{"formula": "gaseous Ge(OMe)2", "case": "name: dimethoxogermanium", "xc": "ωB97M-V//ωB97X-D3(BJ)", "O 2p weight in the hole orbital created by vertical ionization [%]": 42, "Ge 4s weight in the hole orbital created by vertical ionization [%]": 25, "Ge 4p weight in the hole orbital created by vertical ionization [%]": 20, "H 1s weight in the hole orbital created by vertical ionization [%]": 5, "C 2p weight in the hole orbital created by vertical ionization [%]": 4, "hole-orbital RMS radius (vertical ionisation) [angstrom]": 1.8}
{"formula": "a-InZnO (In:Zn = 1:5)", "case": "In atom (bonded to 5 O; 3.57 Å from the defect) at an O vacancy holding one H (charge -1; as H on metal; the missing O was bonded to 3 In; nearest metals In at 2.1 Å, In at 2.1 Å, In at 2.3 Å, In at 3.5 Å and Zn at 3.5 Å)", "xc": "r2SCAN", "remark": "not checked against measurements; a learned potential made the glass; it may ionize in a larger cell; metals trap two of the electrons, and in HSE06 such forms are almost never as stable as charge +1; without the cell's charged background, about 0.2 eV higher per unit of positive charge; with the core hole its sign may differ", "initial-state In 1s binding energy relative to the average for indium in the defect-free film [eV]": -0.14, "initial-state ΔBE(In 1s) vs. the same atom without the defect [eV]": 0.06}
{"formula": "pair of neutral Rh and Tl atoms in vacuum", "case": "lowest electronic state found, relative to the separated-atom limit", "xc": "scalar-relativistic Hartree-Fock", "remark": "not checked against measurements; lacks spin-orbit coupling, which matters here", "interatomic potential at 1.8 Å [eV]": 11.54, "interatomic potential at 2 Å [eV]": 4.769, "interatomic potential at 2.2 Å [eV]": 1.941, "interatomic potential at 2.4 Å [eV]": 0.497}
{"formula": "amorphous InGaZnO4 of low density (4.75 g/cm³)", "case": "O atom (bonded to 2 Ga and 2 Zn; 3.72 Å from the defect) at interstitial H (charge -1; as a hydroxyl; nearest metals Ga at 2.4 Å, Ga at 2.5 Å, Zn at 2.5 Å, Zn at 3.2 Å and In at 3.4 Å)", "xc": "r2SCAN", "remark": "such values missed their lab check; a learned potential made the glass; metals trap two of the electrons, and in HSE06 such forms are almost never as stable as charge +1; includes a lasting rearrangement of the glass; the sign means little, as η is near 1", "¹⁷O QCC (C_Q) [MHz]": -2.21, "EFG tensor asymmetry": 0.94}
{"formula": "aqueous SiF3-SnH3 + HF reaction (Si–Sn cleavage, SiGeSn cluster model)", "case": "associative alternative to the lowest reaction path identified, at 1 M etchant with 3 more explicit waters", "xc": "PBE0-D3(BJ)/SMD//B3LYP-D4", "remark": "this method missed its lab check", "largest free energy barrier at 25 °C measured from the reactants or any preceding minimum [kJ/mol]": 65.0}
{"formula": "hydroxylated wz-ZnO(0001) with 5.6 OH per nm² in bridging positions", "case": "band of the rock of CH3 bonded to Si (the highest in wavenumber of 3 such; 3 modes per cell) at the reacting site after the step O-H* + SiMe3(NMe2) → O-SiMe3* + HNMe2, 1.1 nm² per periodic cell", "xc": "r2SCAN+rVV10", "remark": "such values missed their lab check in r2SCAN+rVV10; the slab has an unscreened polarization field; the product may have lower forms", "harmonic wavenumber of the lowest mode in the band [cm-1]": 819, "maximum harmonic wavenumber among the band's modes [cm-1]": 840}
{"formula": "perovskite SrTiO3 with 2 Ta for Ti and 1 Sr vacancy in 8 formula units", "case": "lowest arrangement found, stress-free, space group P2, pseudocubic axes a ≤ b ≤ c", "xc": "PBEsol", "remark": "not checked against measurements; the cell is polar, so this may be a frozen ferroelectric's response; omits the quantum motion that keeps real SrTiO3 non-polar; includes local shifts around the defects", "formal-charge ionic polarization [μC/cm2]": 11.9}
{"formula": "(101) surface of α-cristobalite SiO2 with 4.9 Q³ silanols/nm²", "case": "band of the skeletal bend at CH bonded to two C and Hf (the lower in wavenumber of 2 such; 2 modes per cell) at the reacting site after the step O-H* + HfCp(NMe2)3 → O-Hf(C5H5)(NMe2)2* + HNMe2, 1.6 nm² per periodic cell", "xc": "PBEsol", "remark": "not checked against measurements; the product may have lower forms", "infrared intensity per cell for polarization perpendicular to the surface [km/mol]": 0.3}